DFT results

F-decorated O vacancy near the interface of amorphous HfO$_{2}$ on amorphous Al$_{2}$O$_{3}$ (z = 1.9 Å into amorphous HfO$_{2}$, with z = 0 at interface 1) was studied in r²SCAN (remark: one site in one model; the defect moves or rebonds away from this site; a lower structure may be missing; a nearby site is lower; a lower state of another sort isn't counted; not checked against measurements), where its binding energy (positive if bound) relative to a free F atom (Fermi level at the VBM of amorphous HfO2) equals 2.64 eV and its binding energy (positive if bound) relative to a free F atom (Fermi level at mid-gap of amorphous HfO2) equals 4.86 eV.
Within HISS, an F-decorated O vacancy near the SiO$_{2}$/Si(001) interface in model 2 (0.8 Å from interface 1 on the Si side) (remark: one site in one model; the passivant doesn't stay bonded at the defect; not checked against measurements) is found to have a binding energy (positive if bound) relative to a free F atom (charge 0 before and after) of 3.88 eV.
an O vacancy with added F near the interface of SiO$_{2}$ on the polar faces of 4H-SiC (2.6 Å into the amorphous SiO$_{2}$ from interface 1, the Si face (0001) of 4H-SiC against SiO$_{2}$) was studied in HISS (remark: one site in one model; the passivant doesn't stay bonded at the defect; not checked against measurements), where its binding energy (positive if bound) relative to a free F atom (Fermi level at the CBM of 4H-SiC) equals 5.69 eV.